DFT results

Compound, Space group, System, Functional, Remark, Result
NbO4V, I-4m2, "N atom occupying an O lattice site (next to 1 Nb and 2 V), 1 out of 20", PBEsol, -, spin polarization P close to the Fermi level 69.71 %; total magnetization of the cell 6.042 μ_B; largest local spin magnetic moment μ_spin 1.275 μ_B
Ag4Au3Mg2, C2/m, "neutral native Mg interstitial, 36-atom cell, chemical potentials of the pure elements", HSE06, doubtful: it includes the strain energy of another functional's geometry, E_f 1.90 eV
Br5Cd2ClCs2, I4/mmm, -, LAK, -, average volume per atom 34.2 A^3/atom
CoMnRuV, F-43m, -, TM, doubtful: it includes the strain energy of another functional's geometry, enthalpy of formation -0.14 eV/atom